Calculated properties

isolated Fe⁰–Sn⁰ atom pair, lowest potential curve found, separated-atom asymptote set to zero | scalar-relativistic MP2 (remark: not checked against measurements) | interaction energy at a separation of 0.8 Å: 380.1 eV | interaction energy at a separation of 1 Å: 157.8 eV | interaction energy at a separation of 1.1 Å: 101.9 eV | interaction energy at a separation of 1.6 Å: 11.09 eV | interaction energy at a separation of 2 Å: 0.909 eV | interaction energy at a separation of 2.2 Å: -0.317 eV
isolated B⁰–Lu⁰ atom pair, lowest potential curve found, separated-atom asymptote set to zero | scalar-relativistic LDA (remark: not checked against measurements) | interaction energy at a separation of 0.45 Å: 757.8 eV | interaction energy at a separation of 0.5 Å: 549.4 eV | interaction energy at a separation of 0.6 Å: 306.5 eV | interaction energy at a separation of 0.7 Å: 179.2 eV | interaction energy at a separation of 0.8 Å: 105.8 eV | interaction energy at a separation of 0.9 Å: 62.20 eV
isolated Sc⁰–W⁰ atom pair, lowest potential curve found, separated-atom asymptote set to zero | scalar-relativistic Hartree-Fock (remark: not checked against measurements; lacks spin-orbit coupling, which matters here) | interaction energy at a separation of 1.6 Å: 10.79 eV | interaction energy at a separation of 1.8 Å: 5.548 eV | interaction energy at a separation of 2 Å: 3.447 eV
an isolated pair of neutral I and Lu atoms, lowest electronic state found, relative to the separate atoms | scalar-relativistic CCSD(T) (remark: not checked against measurements) | interaction energy at a separation of 0.4 Å: 8225.1 eV | interaction energy at a separation of 0.45 Å: 5654.0 eV | interaction energy at a separation of 0.8 Å: 737.2 eV | interaction energy at a separation of 0.9 Å: 456.7 eV | interaction energy at a separation of 1 Å: 295.6 eV | interaction energy at a separation of 1.1 Å: 196.1 eV
isolated K⁰–Hf⁰ atom pair, lowest potential curve found, separated-atom asymptote set to zero | scalar-relativistic LDA (remark: not checked against measurements) | interaction energy at a separation of 0.3 Å: 7879.0 eV | interaction energy at a separation of 0.35 Å: 5249.8 eV | interaction energy at a separation of 0.4 Å: 3614.0 eV | interaction energy at a separation of 0.45 Å: 2527.9 eV | interaction energy at a separation of 0.5 Å: 1803.5 eV | interaction energy at a separation of 0.6 Å: 985.8 eV
isolated Li⁰–Ba⁰ atom pair, lowest potential curve found, separated-atom asymptote set to zero | scalar-relativistic Hartree-Fock (remark: not checked against measurements) | interaction energy at a separation of 1.4 Å: 13.48 eV | interaction energy at a separation of 1.5 Å: 9.821 eV | interaction energy at a separation of 1.6 Å: 7.240 eV | interaction energy at a separation of 1.8 Å: 4.169 eV | interaction energy at a separation of 2 Å: 2.643 eV | interaction energy at a separation of 2.2 Å: 1.836 eV
isolated Ca⁰–Ge⁰ atom pair, lowest potential curve found, separated-atom asymptote set to zero | scalar-relativistic PBE0 (remark: not checked against measurements) | interaction energy at a separation of 0.2 Å: 11706.7 eV | interaction energy at a separation of 0.25 Å: 7134.0 eV | interaction energy at a separation of 0.3 Å: 4615.2 eV | interaction energy at a separation of 0.35 Å: 3156.7 eV | interaction energy at a separation of 0.4 Å: 2262.0 eV | interaction energy at a separation of 0.45 Å: 1647.4 eV
isolated N⁰–Br⁰ atom pair, lowest potential curve found, separated-atom asymptote set to zero | scalar-relativistic ωB97M-V (remark: not checked against measurements) | interaction energy at a separation of 1.5 Å: -0.927 eV | interaction energy at a separation of 1.6 Å: -1.871 eV
isolated Ar⁰–Sr⁰ atom pair, lowest potential curve found, separated-atom asymptote set to zero | scalar-relativistic ωB97M-V (remark: not checked against measurements) | interaction energy at a separation of 0.25 Å: 7541.5 eV | interaction energy at a separation of 0.3 Å: 4935.9 eV | interaction energy at a separation of 0.35 Å: 3429.0 eV | interaction energy at a separation of 0.4 Å: 2472.7 eV | interaction energy at a separation of 0.45 Å: 1765.1 eV | interaction energy at a separation of 0.5 Å: 1286.0 eV
isolated Ta⁰–Pt⁰ atom pair, lowest potential curve found, separated-atom asymptote set to zero | scalar-relativistic LDA (remark: not checked against measurements) | interaction energy at a separation of 1 Å: 285.2 eV
isolated He⁰–Mo⁰ atom pair, lowest potential curve found, separated-atom asymptote set to zero | scalar-relativistic r2SCAN (remark: not checked against measurements) | interaction energy at a separation of 0.3 Å: 763.8 eV | interaction energy at a separation of 0.35 Å: 545.2 eV | interaction energy at a separation of 0.4 Å: 394.3 eV | interaction energy at a separation of 0.45 Å: 288.3 eV | interaction energy at a separation of 0.5 Å: 213.4 eV | interaction energy at a separation of 0.6 Å: 122.1 eV
isolated F⁰–Lu⁰ atom pair, lowest potential curve found, separated-atom asymptote set to zero | scalar-relativistic ωB97M-V (remark: not checked against measurements) | interaction energy at a separation of 0.5 Å: 928.2 eV | interaction energy at a separation of 0.6 Å: 504.4 eV | interaction energy at a separation of 0.7 Å: 279.1 eV | interaction energy at a separation of 0.8 Å: 158.2 eV | interaction energy at a separation of 0.9 Å: 92.05 eV | interaction energy at a separation of 1 Å: 53.99 eV
isolated Ar⁰–Co⁰ atom pair, lowest potential curve found, separated-atom asymptote set to zero | scalar-relativistic MP2 (remark: not checked against measurements; less sure, as one determinant describes the pair poorly; far from CCSD(T), as second order isn't enough) | interaction energy at a separation of 1.5 Å: 6.783 eV
isolated Si⁰–Co⁰ atom pair, lowest potential curve found, separated-atom asymptote set to zero | scalar-relativistic r2SCAN (remark: not checked against measurements) | interaction energy at a separation of 0.5 Å: 750.3 eV | interaction energy at a separation of 0.6 Å: 433.0 eV | interaction energy at a separation of 0.7 Å: 258.5 eV
isolated C⁰–Cs⁰ atom pair, lowest potential curve found, separated-atom asymptote set to zero | scalar-relativistic r2SCAN (remark: not checked against measurements) | interaction energy at a separation of 1.6 Å: 3.744 eV | interaction energy at a separation of 1.8 Å: 0.847 eV | interaction energy at a separation of 2 Å: -0.585 eV | interaction energy at a separation of 2.2 Å: -1.731 eV
an isolated pair of neutral Kr and Cd atoms, lowest electronic state found, relative to the separate atoms | scalar-relativistic CCSD(T) (remark: not checked against measurements) | interaction energy at a separation of 0.45 Å: 3512.2 eV | interaction energy at a separation of 0.5 Å: 2533.1 eV | interaction energy at a separation of 0.6 Å: 1433.3 eV | interaction energy at a separation of 0.7 Å: 868.0 eV | interaction energy at a separation of 0.8 Å: 533.9 eV | interaction energy at a separation of 0.9 Å: 327.5 eV
isolated H⁰–Pd⁰ atom pair, lowest potential curve found, separated-atom asymptote set to zero | scalar-relativistic Hartree-Fock (remark: not checked against measurements) | interaction energy at a separation of 0.25 Å: 603.8 eV | interaction energy at a separation of 0.3 Å: 413.8 eV | interaction energy at a separation of 0.35 Å: 289.9 eV | interaction energy at a separation of 0.4 Å: 205.2 eV | interaction energy at a separation of 0.45 Å: 146.5 eV | interaction energy at a separation of 0.5 Å: 105.6 eV
isolated O⁰–Os⁰ atom pair, lowest potential curve found, separated-atom asymptote set to zero | scalar-relativistic LDA (remark: not checked against measurements) | interaction energy at a separation of 0.2 Å: 9479.6 eV | interaction energy at a separation of 0.25 Å: 5821.3 eV | interaction energy at a separation of 0.3 Å: 3770.8 eV | interaction energy at a separation of 0.35 Å: 2511.2 eV | interaction energy at a separation of 0.4 Å: 1729.2 eV | interaction energy at a separation of 0.45 Å: 1228.0 eV
isolated B⁰–Si⁰ atom pair, lowest potential curve found, separated-atom asymptote set to zero | scalar-relativistic r2SCAN (remark: not checked against measurements) | interaction energy at a separation of 0.07 Å: 9134.2 eV | interaction energy at a separation of 0.1 Å: 5436.3 eV | interaction energy at a separation of 0.125 Å: 3821.7 eV | interaction energy at a separation of 0.15 Å: 2823.3 eV | interaction energy at a separation of 0.2 Å: 1717.0 eV | interaction energy at a separation of 0.25 Å: 1145.8 eV
an isolated pair of neutral Al and Pd atoms, lowest electronic state found, relative to the separate atoms | scalar-relativistic PBE0 (remark: not checked against measurements) | interaction energy at a separation of 1.1 Å: 59.33 eV | interaction energy at a separation of 1.2 Å: 35.99 eV | interaction energy at a separation of 1.3 Å: 21.51 eV | interaction energy at a separation of 1.4 Å: 12.42 eV | interaction energy at a separation of 1.5 Å: 6.634 eV | interaction energy at a separation of 1.6 Å: 2.921 eV
isolated Ge⁰–Ir⁰ atom pair, lowest potential curve found, separated-atom asymptote set to zero | scalar-relativistic MP2 (remark: not checked against measurements; lacks spin-orbit coupling, which matters here) | interaction energy at a separation of 1.6 Å: 5.275 eV | interaction energy at a separation of 1.8 Å: -1.857 eV | interaction energy at a separation of 2 Å: -4.629 eV
an isolated pair of neutral H and Ca atoms, lowest electronic state found, relative to the separate atoms | scalar-relativistic LDA (remark: not checked against measurements) | interaction energy at a separation of 0.05 Å: 4120.3 eV | interaction energy at a separation of 0.07 Å: 2638.1 eV | interaction energy at a separation of 0.1 Å: 1579.6 eV | interaction energy at a separation of 0.125 Å: 1120.1 eV | interaction energy at a separation of 0.15 Å: 836.4 eV | interaction energy at a separation of 0.2 Å: 518.6 eV
isolated O⁰–Re⁰ atom pair, lowest potential curve found, separated-atom asymptote set to zero | scalar-relativistic ωB97M-V (remark: not checked against measurements) | interaction energy at a separation of 0.5 Å: 881.4 eV | interaction energy at a separation of 0.6 Å: 479.0 eV | interaction energy at a separation of 0.7 Å: 263.1 eV
isolated Ar⁰–La⁰ atom pair, lowest potential curve found, separated-atom asymptote set to zero | scalar-relativistic Hartree-Fock (remark: not checked against measurements) | interaction energy at a separation of 3.25 Å: 0.237 eV | interaction energy at a separation of 3.5 Å: 0.157 eV
an isolated pair of neutral Mn and Rh atoms, lowest electronic state found, relative to the separate atoms | scalar-relativistic CCSD(T) (remark: not checked against measurements; less sure, as one determinant describes the pair poorly) | interaction energy at a separation of 1.5 Å: 7.547 eV
isolated Br⁰–Sr⁰ atom pair, lowest potential curve found, separated-atom asymptote set to zero | scalar-relativistic Hartree-Fock (remark: not checked against measurements) | interaction energy at a separation of 2.2 Å: -0.691 eV | interaction energy at a separation of 2.4 Å: -2.421 eV
pair of neutral Hf atoms in vacuum, lowest potential curve found, separated-atom asymptote set to zero | scalar-relativistic ωB97M-V (remark: not checked against measurements) | interaction energy at a separation of 0.9 Å: 431.8 eV | interaction energy at a separation of 1 Å: 256.4 eV
isolated N⁰–Mg⁰ atom pair, lowest potential curve found, separated-atom asymptote set to zero | scalar-relativistic LDA (remark: not checked against measurements) | interaction energy at a separation of 1.3 Å: 5.574 eV | interaction energy at a separation of 1.4 Å: 2.897 eV | interaction energy at a separation of 1.5 Å: 0.968 eV | interaction energy at a separation of 1.6 Å: -0.171 eV | interaction energy at a separation of 1.8 Å: -1.044 eV | interaction energy at a separation of 2 Å: -1.248 eV
isolated Mg⁰–Xe⁰ atom pair, lowest potential curve found, separated-atom asymptote set to zero | scalar-relativistic Hartree-Fock (remark: not checked against measurements) | interaction energy at a separation of 0.2 Å: 11296.4 eV | interaction energy at a separation of 0.25 Å: 6980.4 eV | interaction energy at a separation of 0.3 Å: 4658.1 eV | interaction energy at a separation of 0.35 Å: 3246.0 eV | interaction energy at a separation of 0.4 Å: 2298.5 eV | interaction energy at a separation of 0.45 Å: 1667.6 eV
isolated Sc⁰–Cu⁰ atom pair, lowest potential curve found, separated-atom asymptote set to zero | scalar-relativistic ωB97M-V (remark: not checked against measurements) | interaction energy at a separation of 1.1 Å: 45.67 eV | interaction energy at a separation of 1.2 Å: 28.55 eV | interaction energy at a separation of 1.3 Å: 17.89 eV | interaction energy at a separation of 1.4 Å: 11.30 eV | interaction energy at a separation of 1.5 Å: 7.190 eV | interaction energy at a separation of 1.6 Å: 4.567 eV
isolated Cs⁰–La⁰ atom pair, lowest potential curve found, separated-atom asymptote set to zero | scalar-relativistic CCSD(T) (remark: not checked against measurements; less sure, as one determinant describes the pair poorly) | interaction energy at a separation of 2.8 Å: 0.467 eV
isolated Rb⁰–Zr⁰ atom pair, lowest potential curve found, separated-atom asymptote set to zero | scalar-relativistic ωB97M-V (remark: not checked against measurements) | interaction energy at a separation of 2.2 Å: 2.092 eV | interaction energy at a separation of 2.4 Å: 0.890 eV | interaction energy at a separation of 2.6 Å: 0.268 eV | interaction energy at a separation of 2.8 Å: -0.108 eV | interaction energy at a separation of 3 Å: -0.343 eV